Computed values

[r2SCAN molecular dynamics] Cl-substituted a-HfO2 that started with 6.7 OH per nm², with 0.8 Cl per nm² replacing OH, recoil ejection of HfCl from the surface, kick along the outward normal to the group HfCl as a whole, which has 6 Hf-O bonds to the surface and whose Hf lies 2.19 Å below the highest atom, 1.19 nm² cell at 0 K, one trajectory after a recoil of 14.72 eV, the departing fragment being the kicked atoms with any ligands that hung on them, less any that have broken away (remark: may be off, as the trajectory didn't conserve energy well; a learned potential made the glass): rise of the departing fragment at 148.58 fs = 3.51 Å, rise of the departing fragment at 185.18 fs = 4.00 Å, rise of the departing fragment at 217.18 fs = 4.50 Å, rise of the departing fragment at 251.39 fs = 5.01 Å, rise of the departing fragment at 287.3 fs = 5.52 Å
[r2SCAN molecular dynamics] initially bare Al(111), then modified (added H: 7.3 per nm²), recoil ejection of AlH from the surface, kick along the outward normal to the group AlH as a whole, which has 2 Al-Al and 3 Al-H bonds to the surface and whose Al lies 1.58 Å below the highest atom, 0.83 nm² cell at 0 K, one trajectory after a recoil of 3.967 eV, the departing fragment being the kicked atoms with any ligands that hung on them, less any that have broken away (remark: the fragment may still share charge with the slab where its flight was stopped): rise of the departing fragment at 10.15 fs = 0.51 Å, rise of the departing fragment at 21.87 fs = 1.02 Å, rise of the departing fragment at 37.5 fs = 1.52 Å, rise of the departing fragment at 55.28 fs = 2.04 Å, rise of the departing fragment at 72.87 fs = 2.51 Å
[r2SCAN molecular dynamics] initially clean W(110) with 1.2 O atoms added per nm², recoil ejection of WO from the surface, kick along the outward normal to the group WO as a whole with ligands that it shared with its neighbours, which has 10 W-W and 2 O-W bonds to the surface and whose W lies 1.16 Å below the highest atom, 0.85 nm² cell at 0 K, one trajectory after a recoil of 11.56 eV, the departing fragment being the kicked atoms with any ligands that hung on them, less any that have broken away: rise of the departing fragment at 192.46 fs = 3.51 Å, rise of the departing fragment at 267.45 fs = 4.01 Å, rise of the departing fragment at 366.45 fs = 4.50 Å
[r2SCAN molecular dynamics] one-layer MoS2 bearing 5.7 added O atoms per nm², recoil ejection of SO2 from the surface, kick along the outward normal to the group SO2 as a whole, which has 2 S-O and 1 S-Mo bonds to the surface and whose S lies 1.18 Å below the highest atom, 1.40 nm² cell at 0 K, one trajectory after a recoil of 3.316 eV, the departing fragment being the kicked atoms with any ligands that hung on them, less any that have broken away (remark: may be off, as the trajectory didn't conserve energy well): rise of the departing fragment at 18.86 fs = 0.52 Å, rise of the departing fragment at 51.03 fs = 1.00 Å, rise of the departing fragment at 102.03 fs = 1.53 Å, rise of the departing fragment at 153.03 fs = 2.00 Å